Formula  Symmetry  Case  Functional  Result
Ti3Cu2In3  P-62m  (0001) plane strained biaxially by -0.8%  r²SCAN  net spin moment 0.12 μ_B/atom
Fe4Al3  I4/mmm  -  r²SCAN  DOS within ~0.2 eV of E_F 0.442 states/eV per atom; spin polarisation near the Fermi level -24.89 %; maximum spin magnetic moment on a single atom 2.605 μB